Calculated properties

Crystal  Symmetry  Theory  Correlation energy contribution to cohesion [eV per atom]
CaMg2Ga2N4  #8  derived from AFQMC on cohesion (with the RPA's size correction)  1.91